Simulation summary

crystal  symmetry  system  theory  modulus of rigidity [GPa]  tensile modulus [GPa]  experimental value
Li4Eu2InSb  R-3m  -  r²SCAN  23.2  56  -
orthorhombic In2Te2Se  Imm2  -  r2SCAN+rVV10  14  36  -
Na2GeS3  Cc  -  r2SCAN+rVV10  9  24  -
orthorhombic Ni6SnSb  Pmm2  -  r²SCAN  63.9  172  -
monoclinic Li2CO3  Cm  -  r2SCAN+rVV10  31.5  81.7  -
rhombohedral Ru4Si3Te  R3  non-spin-polarized  r²SCAN  23  64  -
LuNi4B  P6/mmm  -  r²SCAN  87  225  -
orthorhombic LiRh3  Imm2  -  GGA-PBE  85  220  -
tetragonal TaVRe  I4mm  -  r²SCAN  125  323  -
monoclinic Li2B4O7  C2  -  r²SCAN  36  89  -
zuktamrurite (FeP2)  -  -  GGA-PBE  155  362  -
tetragonal MgSiO3 garnet  -  -  r²SCAN  86  220  shear modulus 88 GPa (majorite, Brillouin spectroscopy); MgSiO3 (phase not stated): Young's modulus 90 GPa (ceramic)
V2O5  C2/m  -  r2SCAN+rVV10  30  77  -
monoclinic PdSi2O6  C2/m  -  r2SCAN+rVV10  27  70  -
rhombohedral KNbO3  R3m  -  r²SCAN  40  109  -
hexagonal AcIn3  P63/mmc  -  r²SCAN  27.1  69  -